Computed values

r2SCAN+rVV10 predicts that a surface Mg atom (bonded to 5 O, and to Cl of the adsorbate; 0.1 Å above the adsorbate-free surface's top heavy atom; one of 3 alike) beside intact adsorbed Si2Cl6 on bare MgO(100) (coverage 0.71 per nm²) (remark: a bond of the surface opens) has a shortest Mg–O bond length of 2.01 Å, a max. Mg-O bond distance of 2.30 Å and an interatomic distance of the Mg-Cl bond (substrate to adsorbate) of 2.55 Å.